DFT results

Compound  Symmetry  Method  Result
Al(110) grown on SrNiF₆(112̄0)  -  r2SCAN+rVV10  shortest distance across the interface 1.69 Å; interface dipole (ID) -3.48 eV
Pm-3m KZnF3(100) on P4/nmm CaHI(001)  -  r2SCAN+rVV10  work of interfacial separation 0.371 J m⁻²; shortest distance across the interface 3.03 Å; interface dipole (ID) 0.836 eV
LiZnP(110) grown on Sb₂S₃(100)  -  r2SCAN+rVV10  work of interfacial separation 0.415 J m⁻²; shortest distance across the interface 2.41 Å; interface dipole (ID) -0.0438 eV
LiCl(100) grown on CuGaS₂(110)  -  r2SCAN+rVV10  work of interfacial separation 0.338 J m⁻²; shortest distance across the interface 2.41 Å; interface dipole (ID) -0.868 eV
InSb(110)/BAs(110) heterostructure  -  r2SCAN+rVV10 with HSE06 band edges  valence band offset of the film with respect to the substrate 0.0783 eV; conduction band offset of the film with respect to the substrate -1.59 eV
NaF(100) grown on BeS(100)  -  r2SCAN+rVV10  work of interfacial separation 0.836 J m⁻²; shortest distance across the interface 1.56 Å; interface dipole (ID) -3.32 eV
interface of Zn₀.₁₈₇₅Cd₀.₈₁₂₅Se with Cd₀.₁₈₇₅Mg₀.₈₁₂₅Se, strained to Zn₀.₃₇₅Cd₀.₆₂₅Se (001)  -  HSE06+SOC  conduction band offset of the second layer with respect to the first layer 0.883 eV; valence band offset of the first layer with respect to the second layer 0.659 eV; calculated band gap of the first layer 1.47 eV; calculated band gap of the second layer 3.02 eV
hexagonal Ta₃AlC₂  P6₃/mmc, hexagonal  r2SCAN  shear elastic modulus 171 GPa; modulus of elasticity 413 GPa